First-principles data

| Crystal | Symmetry | Case | Method | Remark | Result |
|---|---|---|---|---|---|
| reaction SiH2I2* → SiH2I* + I* on Si-terminated PtSi(011) (axes b < a < c) precovered with 4.4 PF3 per nm² | - | 1.58 nm² of surface per periodic cell | optB88-vdW//rev-vdW-DF2 | not checked against measurements; the layer rearranges into a lower form than its reference; an adsorbed state may be short-lived; the surface itself rearranges; the layer rearranges into a higher form than its reference, and a lower one may exist; the layer has a lower arrangement that the search missed; the search may have missed a lower arrangement of the layer | reaction energy E_rxn, non-interacting separate adsorbates -0.76 eV |
| hexagonal NbN (niobium mononitride) | P-6m2 | lithium diffusion via vacancies, on the Nb sublattice, in a pair with one Nb vacancy | optB86b-vdW on r2SCAN geometries | the same calculation in r2SCAN missed its lab check | E_a for diffusion at constant c_v 1.63 eV |
| the aqueous cleavage of the Si-Si bond of SiH3-SiH3 (a cluster model of silicon) by HF | - | 1 further explicit water, etchant at 1 mol/L, direct path with no adduct | ωB97M-V/C-PCM//B3LYP-D4 | this method missed its lab check; the change with temperature is unreliable; a structure keeps a stray imaginary mode | log10 k (Eyring, per bond, k in s⁻¹, 80 °C, 1 M etchant) -13.7 |
| antipolar Pbca phase of Hf0.5Zr0.5O2 with Sr substituted on 6.25% of the cation sites and 3.12% of the O sites vacant for charge compensation | - | epitaxially strained to the (001) plane of the polar phase at +2% biaxial strain, in its own lowest-energy orientation, single Hf15Zr15Sr2O62 SQS | r²SCAN | not checked against measurements | pseudocubic short-axis length 4.970 Å; intermediate pseudocubic lattice parameter 5.159 Å; largest of the three pseudocubic cell lengths 5.396 Å |
| reaction MoOCl4(g) + 2 HCOOH(g) → Mo(s) + 2 CO2(g) + 1/2 O2(g) + 4 HCl(g) | - | - | RPBE//rev-vdW-DF2 | this method missed its lab check, putting depositions too far uphill | reaction energy from total electronic energies 2.81 eV; reaction free energy at 200 °C with each gas at 1 bar 0.30 eV; reaction free energy at 300 °C with each gas at 1 bar -0.14 eV; reaction free energy at 400 °C with each gas at 1 bar -0.59 eV |
| surface-bound SiI3N(CH3)2 on (210)-oriented HfSi (silicon termination, axial lengths b < c < a) | - | - | rev-vdW-DF2 | an adsorbate has partly split; some starts fell apart, so it may be short-lived | nearest-neighbour distance from adsorbate Si to surface Si 2.50 Å; shortest I–Hf bond length between adsorbate and surface 2.92 Å; r_max(C–N), adsorbate-internal bonds 1.46 Å; d(N–Si) in the adsorbate 1.73 Å; r_max(Si–I), adsorbate-internal bonds 3.07 Å |
| the gas-phase dissociative ionization e⁻ + Mg(OH)(acac) → Mg(OH)⁺ + acac + 2 e⁻ | - | acac: acetylacetonato | PBE0-D3(BJ)//ωB97X-D3(BJ) | not checked against measurements | thermochemical threshold E_th(0 K) 12.55 eV |
| AlAs | F-43m | under a constant hydrostatic tension of 2 GPa, in shear on (111) along [11-2], other stresses relaxed, stress and strain counted from the hydrostatic state | r²SCAN | - | normal strain ε_n across the shear plane at γ = 42% -2.2 %; normal strain ε_n across the shear plane at γ = 45.5% -2.7 %; normal strain ε_n across the shear plane at γ = 49% -3.3 %; normal strain ε_n across the shear plane at γ = 52.5% -3.7 % |